{"compound": "Al(CH₃)₃Cl on Al/Cu-terminated θ-CuAl₂(101)", "method": "rev-vdW-DF2", "shortest Cl-Al distance (adsorbate Cl, surface Al) [Å]": 2.27, "longest intra-adsorbate Al-C bond length [Å]": 2.02, "d_Al–Cl of the adsorbed species [Å]": 2.55}
{"compound": "Ti(CH₃)Cl₃ on Al₃Ti(110) with Al termination and an H precoverage of 17.1 per nm²", "system": "lateral cell area: 1.4 nm²", "method": "rev-vdW-DF2", "remark": "the search may have missed a lower arrangement of the layer", "shortest Cl-Al distance (adsorbate Cl, surface Al) [Å]": 2.36, "d_Ti–C of the adsorbed species [Å]": 2.07, "d_C–H of the adsorbed species [Å]": 1.10, "longest intra-adsorbate Ti-Cl bond length [Å]": 2.45}